Computed values

* triclinic ordered GeSe₀.₂₅S₀.₇₅ [P1̄], Ti interstitial defect, alloy with an ordered atomic arrangement: r2SCAN+rVV10 (remark: this charge state isn't settled) Bader charge of the Ti atom (defect charge +4) 1.70 e, Bader charge of the Ti atom (defect charge +3) 1.58 e, Bader charge of the Ti atom (defect charge +1) 1.55 e, Bader charge of the Ti atom (defect charge -1) 1.49 e, Bader charge of the Ti atom (defect charge -2) 1.36 e
* tetragonal ordered In₀.₅Al₀.₅P [P4̄m2], Ti interstitial defect: DFT-r2SCAN Bader charge of the Ti atom (defect charge +4) 1.55 e, Bader charge of the Ti atom (defect charge +3) 1.43 e, Bader charge of the Ti atom (defect charge +2) 1.29 e, Bader charge of the Ti atom (defect charge +1) 1.05 e, Bader charge of the Ti atom (defect charge 0) 0.98 e